Computed values

We ran LDA on SrCa2Te3 [Immm] and found that its volume per atom is 32 A^3/atom.
When tetragonal BrCs2N3 [P4/mbm, tetragonal] is calculated with GGA-PBEsol, the volume per atom is 27 A^3/atom.
We ran HSE06 on monoclinic AlAs4BGa2 [Cm, monoclinic] and found that its volume per atom is 20 A^3/atom.
We ran r²SCAN+D3(BJ)-ATM on WRuGe2 [Fm-3m] and found that its volume per atom is 14 A^3/atom.
When Sc6Zr3SO2 [C2/m] is calculated with mBEEF, the volume per atom is 19 A^3/atom.
When orthorhombic Ni3V2 [Cmcm, orthorhombic] is calculated with MEAM (force field) (remark: doubtful: it relaxed to a cell whose proportions differ from the given one's by over 8%), the volume per atom is 12 A^3/atom.
When RuIrO4 [Cmmm] is calculated with r²SCAN, the volume per atom is 11 A^3/atom.
When Hg3Se2Te [Cc] is calculated with r²SCAN, the volume per atom is 31 A^3/atom.
We ran GGA-PBEsol on Cu6SeS3Cl4 [R3] and found that its volume per atom is 20 A^3/atom.
When orthorhombic Fe3Ge2Mn2N2V [Fmm2, orthorhombic] is calculated with SevenNet-0 (machine-learned potential), the volume per atom is 11 A^3/atom.
When rhombohedral Co2Fe6Mn [R-3, rhombohedral] is calculated with GGA-PBEsol, the volume per atom is 11 A^3/atom.
When SrB2C2 [I4/mcm] is calculated with GAM, the volume per atom is 12 A^3/atom.